DFT results

According to r2SCAN meta-GGA, a freestanding sheet of WSSe (uniaxially strained by +2% along a shortest lattice vector) has a resulting in-plane strain in the transverse direction of -0.454 %.
At the DFT (PBE) level, a freestanding sheet of ordered W$_{0.5}$Mo$_{0.5}$S$_{2}$ (uniaxial strain ε$_{yy}$ = -0.75%, y in-plane and ⊥ shortest lattice vector) shows a resulting in-plane strain in the transverse direction of 0.173 %.